Computed values

formula	space group	functional	V/N [Å^3/atom]
LaBi3S6	P21/m	r²SCAN+rVV10	24.7
FeSr₂O₄	I4/mmm	r2SCAN	13.0